Task: estimate the DFT-PBE result for a free-standing 2D crystal of YCl₃.
Answer: harmonic average of the effective mass of holes over crystal directions 1.599 m_0

Task: estimate the rev-vdW-DF2 result for hexagonal BN (-1.5% biaxial strain in the (0001) plane) (remark: doubtful).
Answer: harmonic average of the effective mass of holes over crystal directions 0.916 m_0

Task: estimate the revPBE result for AlSc₃O₆ (space group R3, No. 146) (remark: doubtful).
Answer: harmonic average of the effective mass of holes over crystal directions 1.458 m_0

Q: What does DFT-PBE give for Ba2ZrHfO6 (space group P4/mmm) (on the lattice of Pb2ZrHfO6) (remark: doubtful)?
A: The harmonic average of the effective mass of holes over crystal directions is 1.191 m_0.

Task: estimate the optB88-vdW result for CuTaS₃ (space group Pnma, No. 62) (+2% biaxial strain in the (001) plane, other dimensions held).
Answer: harmonic average of the effective mass of holes over crystal directions 1.243 m_0

Q: What does DFT-PBEsol give for InGaO₃ (space group Cm, No. 8)?
A: The harmonic average of the effective mass of holes over crystal directions is 1.880 m_0.

Task: estimate the LAK result for GeSi9 (space group Cm).
Answer: harmonic average of the effective mass of holes over crystal directions 0.227 m_0

Task: estimate the DFT-PBEsol result for rhombohedral Ba₂BiTaO₆ (-2% biaxial strain in the (0001) plane).
Answer: harmonic average of the effective mass of holes over crystal directions 0.403 m_0

Task: estimate the PW91 result for SrIn₂S₄ (space group Cccm, No. 66) (+3% shear strain between [010] and [100]).
Answer: harmonic average of the effective mass of holes over crystal directions 0.916 m_0

Task: estimate the rSCAN result for HfSi₃O₈ (space group C2/m, No. 12).
Answer: harmonic average of the effective mass of holes over crystal directions 1.512 m_0

Q: What does DFT-PBEsol give for Ga₄As₃P (space group Cm, No. 8)?
A: The harmonic average of the effective mass of holes over crystal directions is 0.127 m_0.

Q: What does DFT-PBE give for Zn₂SnGeO₆ (space group R3, No. 146) (+2.25% biaxial strain in the (0001) plane) (remark: doubtful)?
A: The harmonic average of the effective mass of holes over crystal directions is 2.710 m_0.

Task: estimate the DFT-PBE result for Na₂NbSbO₆ (space group R3̄, No. 148) (R-3 order with 100% unlike pairs) (remark: doubtful).
Answer: harmonic average of the effective mass of holes over crystal directions 4.934 m_0

Task: estimate the DFT-PBEsol result for ScAlO₃ (space group C2/m, No. 12) (-2.25% biaxial strain in the (001) plane, other dimensions held).
Answer: harmonic average of the effective mass of holes over crystal directions 1.971 m_0

Task: estimate the DFT-PBE result for MgZn₃O₄ (space group Cm, No. 8) (-0.5% uniaxial strain along [001]).
Answer: harmonic average of the effective mass of holes over crystal directions 0.676 m_0, E_strain 0.111 meV/atom and uniaxial stress (+ tensile, − compressive) -0.585 GPa

Task: estimate the DFT (r2SCAN) result for SnSSe (space group Cc, No. 9) (+1.6% uniaxial strain along [010]) (remark: doubtful).
Answer: harmonic average of the effective mass of holes over crystal directions 0.633 m_0